Computed values

crystal, space group, system, theory, remark, result
ZrPt6Ag intermetallic, Cmmm, P4/mmm ordering, TM, -, DOS near E_F (about ±0.4 eV) 0.791 states/eV per atom
titanium silicide (Ti3Si), Pm-3n, -, GGA-PBEsol, -, bulk elastic modulus 141 GPa
NbMn2Ga intermetallic, Fm-3m, FM ordering, r2SCAN meta-GGA, -, DOS near E_F (about ±0.4 eV) 0.557 states/eV per atom; spin polarization near E_F -3.48 %; maximum local spin moment 3.471 Bohr magnetons
BaCuZn2 intermetallic, Cmcm, under uniaxial strain of +1.5% in the [100] direction, r2SCAN meta-GGA, -, longest Zn–neighbour distance in the first coordination sphere 2.735 Å; mean lateral strain ε_lat -0.559 %
InGaTeS, Cm, "Cm chemical order, 50% hetero-pairs", PET-OMat-S (machine-learned potential), doubtful: it includes the strain energy of another functional's geometry, relative energy vs. the Pm ordering with 100% heteroatomic pairs 26.62 meV atom⁻¹
CrGa, P4/nmm, -, r2SCAN meta-GGA, -, bulk elastic modulus 171 GPa
yttrium indium carbide (YIn3C3), P63/mmc, -, GGA-PBEsol, -, volume per atom 16 Å³/atom
Rb2SI4, I4/mmm, -, MACE-MPA-0+D3(BJ) (machine-learned potential), -, volume per atom 46 Å³/atom